| Crystal | Space group | System | Functional | Remark | Result |
|---|---|---|---|---|---|
| CoV2S6 | C2/m | - | MACE-MPA-0 (machine-learned potential) | doubtful: it includes the strain energy of another functional's geometry | formation energy from the elements -0.61 eV per atom |
| CaLaFe4Ge4 | P4/mmm | - | GGA-PBEsol | - | atomic volume 16.4 Å³ per atom |
| Ca2PdCuP2 | P-6m2 | - | PET-OMAD-S (machine-learned potential) | - | formation energy from the elements -0.97 eV per atom |
| Se2O | C2 | - | rev-vdW-DF2 | - | speed of sound (shear waves, polycrystal) 1.554 km s⁻¹; Debye temperature derived from elastic moduli 193.9 K |
| TiZrBi | P4/nmm | at the lattice parameters of ScZrBi | optB86b-vdW+U+SOC | - | DOS within ~0.2 eV of EF 1.460 states/eV per atom |
| MgLa2SiSe6 | R-3 | - | GGA-PBEsol | - | frequency of the lowest Γ-point optical mode (negative values denote imaginary frequencies) 51.08 cm⁻¹ |
| InGa3Sb2As2 | P3m1 | - | r2SCAN+D3(BJ) | - | calculated energy band gap 0.00 eV |
| PbS | Pm-3m | at 1.5 GPa | r2SCAN+D3(BJ) | - | average vF 4.514 10⁵ m/s |
| Ga2Al4As5P | P3m1 | - | HSE | - | formation energy from the elements -0.59 eV per atom |
| Hf3Zr3GaBi2 | P-62m | - | GGA-PBEsol | - | DOS within ~0.2 eV of EF 0.376 states/eV per atom |
| Pt2NiCoAl6 | P3m1 | - | GGA-PBEsol | - | DOS within ~0.2 eV of EF 0.347 states/eV per atom |
| In3AuAl2Sb6 | Pmm2 | at the lattice parameters of In3GaAl2Sb6 | GGA-PBEsol | - | calculated energy band gap 0.00 eV |